Simulation summary

Compound; Symmetry; Case; Functional; Result
tetragonal GeHfO4(100) slab; I-4m2; 3.8 Å thick film; DFT-PBE; calculated Eg^dir 3.391 eV
tetragonal PbSn2Sr; P4/mmm; -; DFT-PBE; formation energy per atom -0.37 eV atom⁻¹
D022 VNi3; I4/mmm; (100) surface, 3.5 Å film; DFT (r2SCAN); near-Fermi-level density of states (DOS, window half-width ≈ 0.2 eV) 1.426 states/eV per atom
YBiSbO4Br; I4/mmm; -; DFT-PBEsol; cell volume per atom 16.4 A^3/atom